Computed values

Cu (Fm-3m), Cl-S pair (Cl on Cu's site and S on Cu's site), 108-site supercell
functional: PBEsol on rescaled r²SCAN geometries
remark: the same calculation in r2SCAN missed its lab check on indium's pairs in Cu and Ag; the two sharing one site, which wasn't tried, may be lower; the interaction reaches far, so further shells and periodic images may matter
binding energy (of the most stable configuration found, positive if they attract): 0.412 eV